Calculated properties

According to PBEsol, Ta3NbN4 (Pmm2) has a computed bandgap energy of 0.00 eV.

According to PBEsol, orthorhombic ordered Sn0.5Si0.5O2 (No. 65) has a computed bandgap energy of 2.11 eV.

Experimentally, SnSe (orthorhombic, Pnma) has a band gap of 0.9 eV. At the HSE06@PBE level, SnSe (Cmcm) shows a computed bandgap energy of 0.80 eV.

At the r2SCAN level, TiSiC2 (P63mc) (on the lattice of HfSiC2) shows a computed bandgap energy of 1.46 eV.

According to GFN1-xTB (tight binding), rhombohedral HfSi4C5 (No. 160) has a computed bandgap energy of 1.14 eV.

According to rVV10, orthorhombic AlB3Sb4 (No. 38) (remark: doubtful: the gap is so narrow that the bands may be crossed or inverted) has a computed bandgap energy of 0.08 eV.

Experiment gives ZrS2 (P-3m1) a band gap of 1.7 eV. At the GW (G₀W₀@PBE) level, trigonal zirconium(IV) sulfide (ZrS2) (No. 164) shows a computed bandgap energy of 1.47 eV.

According to r2SCAN, trigonal PbAg2GeO4 (No. 164) has a computed bandgap energy of 0.00 eV.